{"formula": "rutile TiO2", "sg": "P42/mnm", "case": "Cr on Ti's site, charge -1, spin 3/2, about D2h symmetry, nucleus: Ti with 6 O at 1.89 to 2.00 Å, 2.91 Å from the atom with the most spin, mean of 2 alike", "xc": "PBEsol on HSE06 geometries", "net spin on the atom (in its Voronoi cell) [electrons]": 0.024}
{"formula": "isolated Pb adatom on Rh(111)", "xc": "GGA-PBEsol", "remark": "the same calculation in r2SCAN+rVV10 missed its lab check on metal adatoms", "adsorption energy from the free atom (negative if bound) [eV]": -4.669}